First-principles data

compound; symmetry; system; theory; remark; result
Nb; Im-3m; free-standing 1.83 nm thick (100) film, 11 atomic layers, 300 K, current along [011]; RPBE on rescaled r²SCAN geometries; not checked against measurements; "ballistic electrical conductance per unit width with a rigid -0.2 eV shift of the Fermi level 33.2 G₀/nm; ballistic electrical conductance per unit width with a rigid -0.1 eV shift of the Fermi level 30.8 G₀/nm; ballistic electrical conductance per unit width with a rigid +0.1 eV shift of the Fermi level 22.8 G₀/nm; ballistic electrical conductance per unit width with a rigid +0.2 eV shift of the Fermi level 20.4 G₀/nm"
Mo (110), bare; -; "reaction MoOCl4 → MoCl4* + O* at a full inhibitor layer of butanethiol (bound by BuSH → C4H9S* + ½ H2; 5.9 per nm²), lateral cell area: 1.54 nm²"; optB88-vdW//r²SCAN+rVV10; "not checked against measurements; the inhibitors move aside, over an unknown barrier"; reaction energy before product desorption, relative to the separated reactants -1.44 eV